Computed values

HSE06 ΔSCF on r²SCAN+rVV10 geometries predicts that a surface O atom (bonded to Si, and to Sb of the adsorbate; 0.1 Å below the adsorbate-free surface's top heavy atom) beside reacted Sb(NMe2)3 (turned into C6H19N3Sb (with H from the slab, on O)) on α-cristobalite SiO2(101) with 4.9 single silanols per nm² (coverage 0.61 per nm²) (remark: its lab check passed, but had no case like this; other products may be lower; less sure, as electrons probably drifted into a level that the hole pulls down) has an O 1s binding energy (referenced to the vacuum level of the adsorbate-free surface, calibrated to one measured line) of 535.57 eV and an O 1s core-level shift with respect to the substrate line of -2.38 eV.